Simulation summary

Hf3O8Sn (P2)
functional: HLE16
one-third of the trace of the high-frequency dielectric tensor: 4.272
polarization-averaged long-wavelength refractive index: 2.067

Au3Cl3Cs3K2Rb (Cm)
functional: r²SCAN
one-third of the trace of the high-frequency dielectric tensor: 3.005
polarization-averaged long-wavelength refractive index: 1.733

AlBeCuSe3 (Cm)
functional: PBEsol
remark: doubtful
one-third of the trace of the high-frequency dielectric tensor: 7.492
polarization-averaged long-wavelength refractive index: 2.737

ordered ZnSe0.4Te0.6 (I-4m2)
functional: PBEsol
remark: doubtful
one-third of the trace of the high-frequency dielectric tensor: 8.575
polarization-averaged long-wavelength refractive index: 2.928